Q: What does r2SCAN give for Hg2Cd2S3Se in Pmm2?
A: The CBM effective mass is 0.06 mₑ.

Q: What does optPBE-vdW give for KCO₂H in Cmcm, No. 63 (biaxially strained by +1% in the (100) plane)?
A: The CBM effective mass is 2.22 mₑ.

Task: estimate the HSE06 result for ordered PbS₀.₆Se₀.₄ in Immm, No. 71 (remark: doubtful).
Answer: CBM effective mass 0.15 mₑ

Task: estimate the r2SCAN+rVV10 result for ordered Zr₀.₅Ti₀.₅O₂ in P4̄2₁m, No. 113 (uniaxially strained by +1% along [001]) (remark: doubtful).
Answer: CBM effective mass 4.74 mₑ

Q: What does r2SCAN give for Cs2LuScS4 in R-3m?
A: The CBM effective mass is 0.59 mₑ.

Q: What does r2SCAN+rVV10 give for Cs3SO4H in P-43m (+2% uniaxial strain along [111])?
A: The CBM effective mass is 0.52 mₑ.

Q: What does r2SCAN give for brownmillerite In₂Sr₂O₅ (biaxially strained by -0.8% in the (100) plane)?
A: The CBM effective mass is 0.32 mₑ.

Q: What does LDA give for Sn₂PbSrO₆ in I4̄2m, No. 121 (biaxially strained by +1.5% in the (100) plane)?
A: The CBM effective mass is 0.43 mₑ.

Q: What does r2SCAN give for BaMoSe4 in I41/a?
A: The CBM effective mass is 1.03 mₑ.

Q: What does r2SCAN give for Al₅In₂P₆As in R3m, No. 160 ((112̄0) plane strained biaxially by +1.5%, remaining dimensions unchanged) (remark: doubtful)?
A: The CBM effective mass is 0.35 mₑ.

Q: What does GAM give for ordered In₀.₂Ga₀.₂Al₀.₆Sb in Cm, No. 8 (remark: doubtful: the gap is so narrow that the bands may be inverted)?
A: The CBM effective mass is 0.02 mₑ.

Task: estimate the LAK result for ordered Sn₀.₂₅Ge₀.₂₅Si₀.₅O₂ in Pm, No. 6.
Answer: CBM effective mass 0.36 mₑ

Q: What does MN15-L give for PbHgBeSe₄ in I4̄, No. 82?
A: The CBM effective mass is 0.10 mₑ.

Q: What does HSE06+D3(BJ) give for C16H4F10N4 in P-1?
A: The CBM effective mass is 3.13 mₑ.

Task: estimate the r2SCAN+D3(BJ) result for ordered Al₀.₅Ga₀.₅Te in Cm, No. 8 (biaxially strained by +1.5% in the (001) plane) (remark: doubtful).
Answer: CBM effective mass 0.28 mₑ

Task: estimate the r2SCAN result for Ga₂MoNaF₆ in Fm3̄m, No. 225.
Answer: CBM effective mass 0.53 mₑ